CaMgTl2BrCl5 in P1, at 4 GPa by HSE06 hybrid DFT => theoretical Eg 4.41 eV
Y3LuAg2O4 in Amm2 by r²SCAN-L => density of states within about 0.4 eV of the Fermi energy 0.194 states/eV per atom
Ga2Te3 in I41md by r2SCAN meta-GGA (remark: without LO-TO splitting) => highest optical phonon frequency at Γ 254 1/cm
GeSi3 in I-42d by MACE-MPA-0 (machine-learned potential) => ΔHf 0.01 eV atom⁻¹